Compound; Space group; Case; Functional; Remark; Result; observed
MgH4O2At2; C2/m; neutral O vacancy, 36-atom cell, from the pure elements; HSE06; -; formation energy 3.67 eV; -
SnTi2(001) slab; Cmcm, No. 63; 6.6 Å film; r²SCAN+D3(BJ); -; surface energy 2.06 J/m²; -
copper disulfide (CuS2); R-3m, No. 166; neutral vacancy on the Cu sublattice, 24-atom cell, Cu-rich; HSE06; doubtful: it includes the strain energy of another functional's geometry; formation energy 0.99 eV; -
Hf2V2C3N; Pmmm; -; HSE06; -; density of states within about 0.4 eV of the Fermi level 0.404 states/eV per atom; -
ScTaN2; P63/mmc; -; r²SCAN; -; formation energy -1.89 eV per atom; -
γ'-molybdenum monocarbide; -; -; r²SCAN; -; "lattice constant a 2.916 Å; lattice constant c 11.36 Å"; a = 2.932, c = 10.97 Å (γ′, hexagonal, x-ray diffraction)
CuRuCaSi2; I-4m2, No. 119; -; PET-MAD-S 1.6 (machine-learned potential); without LO-TO splitting; highest zone-center phonon 360 cm⁻¹; -
Ni5Ge; -; film, in (100) orientation,, about 11 Å thick, with Co for the outermost Ni; r²SCAN; -; "density of states within about 0.2 eV of the Fermi level 0.809 states/eV per atom; spin polarisation near the Fermi level -46.57 %; largest spin moment on one atom 2.017 μB"; -
ordered Mo0.125W0.875N; Imm2, No. 44; -; BEEF-vdW; doubtful: it includes the strain energy of another functional's geometry; energy of mixing from MoN and WN in the P63/mmc structure 5.672 meV/atom; -
germanium diarsenide (GeAs2); -; atomically thin sheet; r²SCAN; -; ionization energy 5.46 eV; -
Hg5CdTe6; P31m, No. 157; -; r²SCAN; -; "shear modulus (Hill average) 13.23 GPa; Young's modulus (Hill average) 35.72 GPa; energy of mixing from CdTe and HgTe in the P63mc structure 2.563 meV/atom; Poisson's ratio (Hill average) 0.350; longitudinal speed of sound in a polycrystal 2.799 km/s; transverse speed of sound in a polycrystal 1.345 km/s"; -
MgCs2I4; I4/mmm, No. 139; neutral vacancy on the I sublattice (next to 2 Mg), 35-atom cell, from the pure elements; PBEsol; -; formation energy 3.19 eV; -
InPt2La2; P4/mbm, No. 127; Pb replacing In, 1 in 6; AM05; -; density of states within about 0.4 eV of the Fermi level 0.624 states/eV per atom; -
LaCaNaF6; P3, No. 143; neutral vacancy on the F sublattice (next to 1 Ca, 8 F, 2 La and 1 Na), 27-atom cell; WC; -; "net spin moment of the cell 1 μB; largest spin moment on one atom 0.065 μB"; -
ordered PbSe0.5Te0.5(100) slab; Pmn2_1, No. 31; 6.8 Å film; HISS; -; electron affinity 3.96 eV; -
ordered Ta0.5Nb0.5W0.5Mo0.5(110) slab; P4mm, No. 99; 6.8 Å film; HSE06; -; work function 4.81 eV; -